First-principles data

Within r²SCAN+rVV10, PdCo₂Sc₃(110) (space group No. 123) (6.7-Å-thick slab) is found to have a surface energy γ of 1.9 J/m².

Zn₂CdTe₃(100) (space group No. 36) (13.1-Å-thick slab) was studied in DFT-HSE06, where its calculated band gap Eg equals 2.5 eV.